| Compound | Symmetry | Theory | Result |
|---|---|---|---|
| Li2MnSiO4 | Pc | hybrid DFT (HSE06) | calculated smallest direct gap 4.87 eV |
| V2NiPt8 | Immm | DFT (r2SCAN) | modulus of the Ni atomic spin moment with SO coupling 0.78 μB; net spin moment with SOC 0.71 μB per formula unit |
| AgAu2Zn | Cmmm | DFT (r2SCAN) | electronic DOS at the Fermi energy 0.26 per eV per atom |
| Li(O2)4 | R-3m | hybrid DFT (HSE06) | calculated spin-resolved band gap (one channel) 4.13 eV |
| Li2SrAg2Sb2 | R-3m | DFT (r2SCAN) | Im ε_inter at ħω = 0.5 eV 0.66; Im ε_inter at ħω = 0.75 eV 0.39; Im ε_inter at ħω = 1 eV 1.0; Im ε_inter at ħω = 1.25 eV 1.5; Im ε_inter at ħω = 1.5 eV 2.7; Im ε_inter at ħω = 2 eV 16 |
| YPdAs2 | I4/mmm | DFT (r2SCAN) | ħω_p 4.03 eV; rms electron group velocity at E_F 4.50 ×10⁵ m/s; ρ_0 × λ 15.4 ×10⁻¹⁶ Ω m²; lowest Drude plasma frequency 2.60 eV; maximum plasma energy ħω_p 4.58 eV; ρ × λ (best axis) 12.6 ×10⁻¹⁶ Ω m² |
| C22H40N2O4 | P-1 | r²SCAN+rVV10 | EFG V_zz (N) -9.15 ×10²¹ V/m²; EFG asymmetry (N) 0.46; N quadrupolar coupling constant C_Q (absolute value) 4.52 MHz; maximum nitrogen nuclear quadrupole resonance (NQR) frequency 3.91 MHz |
| Ba4Ga2O7 | P21/c | DFT (r2SCAN) | average Bader volume of Ba 24.0 Å^3; average Bader volume of Ga 9.1 Å^3; average Bader volume of O 16.2 Å^3 |